First-principles data

The Al vacancy (V_Al) in tantalum trialuminide (Al₃Ta) (#139) (D0_22 phase, 2-fold Wyckoff position with site symmetry 4/mmm) was studied in RPBE + dilute-defect thermodynamics with r2SCAN vibrations (remark: the same calculation in r2SCAN missed its lab check on diffusion in compounds), where its log₁₀ of the thermal-equilibrium defect concentration per lattice site at 400 °C at exact stoichiometry equals -10.2, its log10 of the equilibrium defect concentration per lattice site at 400 °C with 0.2 at.% excess Al equals -12.0 and its log10 of the equilibrium defect concentration per lattice site at 400 °C with 0.2 at.% excess Ta equals -8.8.